[HSE06 hybrid DFT] K2O in R-3m, No. 166: calculated direct band gap = 1.993 eV
[SCAN+rVV10] MgHgS2 in P3m1: cell volume per atom = 24 Å³/atom
[GGA-PBEsol] ordered Ta0.5Nb0.5Co2 in P-3m1, No. 164: calculated band gap = 0.0 eV
[PBEsol+SOC] MgFe2B2 in I4/mmm, No. 139 (remark: not the ground state): DOS within ~0.2 eV of EF = 0.490 states/eV per atom, maximum local spin moment = 1.233 μ_B, highest atom-resolved orbital moment mL in absolute value = 0.041 μ_B
[rev-vdW-DF2] HfZrSnSe6 in R-3, No. 148, R-3 order with 100% unlike pairs: cell volume per atom = 26 Å³/atom
[HSE06+D3(BJ)] C4H4N8O2 in P2_1/c, No. 14: wavenumber of the lowest-lying optical phonon at the Brillouin zone centre (negative if imaginary) = 45.31 cm^-1
[PET-OMat-S (machine-learned potential)] Mg2Y3Sn in P-3m1: cell volume per atom = 27 Å³/atom
[HSE06+D3] C3H3N7O3 in P-1: calculated band gap = 4.4 eV
[optB86b-vdW] Sr2Cr2O5 in Pmmm, No. 47, spins ferromagnetic (remark: doubtful: it includes the strain energy of another functional's geometry): E_form = -2.5 eV atom⁻¹
[r2SCAN meta-GGA] TiNb3CN3 in P3m1, -1.2% uniaxial strain along [11-20]: average Poisson strain = 0.353 %
[rev-vdW-DF2] AuCN in P6mm, No. 183: CBM effective mass = 0.20 mₑ
[PBEsol+SOC] CoAu7Si2 in I4/mmm, No. 139 (remark: doubtful): DOS within ~0.2 eV of EF = 0.689 states/eV per atom